Computed values

crystal, space group, system, method, remark, work function [eV], observed
RuNi3, Pmmn, "(100) surface, 8.2 Å film", PBEsol, -, 5.2, -
face-centered cubic palladium(001) surface, -, 15.5 Å film, rSCAN, -, 5.2, "Pd (fcc (A1), Fm-3m): work function 4.99 eV"
full-Heusler MnRh2Ge(110) surface, -, 4.3 Å film, r2SCAN, -, 4.6, -
C1 Si5(100) surface, "Imm2, orthorhombic", 5.3 Å film, PBEsol, -, 5.1, -
Hf4 N5 Zr1(010) surface, "Immm, orthorhombic", 4.5 Å film, r2SCAN, -, 2.8, -
Bi2 Fe1 Se4, "R-3m, rhombohedral", "nanosheet, 1 layer", rev-vdW-DF2, -, 5.1, -
Ge2 Ni1 Pt1(100) surface, "Pmn2_1, orthorhombic", 5.4 Å film, rev-vdW-DF2, -, 4.8, -
fcc gold(001) surface, -, 22.4 Å film, PBEsol, -, 5.2, "work function 5.47 eV (fcc, single crystal, (001) face)"
TaNb, -, "(010) film, about 14 Å thick ({110} on the underlying cubic axes), with Hf for the outermost Nb", PW91, -, 4.6, -
Bi1 Br2 P2 V1, "Pm, monoclinic", "nanosheet, 1 layer", PBE+D3(BJ), doubtful, 5.4, -
Nb2VN3, Pmn21, "(100) surface, 5.8 Å film", PBEsol, -, 3.7, -
NiGe, -, "(010) film, about 10 Å thick, with Pt for the outermost Ni", PBE, -, 4.9, -